Calculated properties

Task: estimate the MACE-MPA-0 (machine-learned potential) result for MgCd₂S₂Se in P3m1 ((112̄0) plane strained biaxially by -1.6%) (remark: without LO-TO splitting).
Answer: highest Γ-point phonon frequency 332 cm-1

Q: What does DFT-LDA give for PtPdNi₂Si₄ in Pm?
A: The mean density of states in a window of roughly ±0.2 eV centred on E_F is 0.248 states/eV per atom.